Calculated properties

| crystal | symmetry | functional | remark | theoretical lowest direct bandgap [eV] | bandgap calculated with spin–orbit coupling (SOC) [eV] |
|---|---|---|---|---|---|
| AsRbTb2Te2 | P-3m1 | DFT-HSE06 | 4f levels left out | 1.86 | 0.48 |